Calculated properties

tetragonal HfMo₃ in P4/mmm / r2SCAN meta-GGA / volume 16.7 Å³ per atom
rhombohedral BaPt₃ in R3̄m, uniaxial strain ε = -3% along [112̄0] / DFT (PBEsol) / volume 23.6 Å³ per atom
trigonal ordered Hf₀.₅Ti₀.₅S₂ in P3̄m1 / r2SCAN+rVV10 / volume 20.8 Å³ per atom
GeSi9 in I-4 / MS1 / volume 20.4 Å³ per atom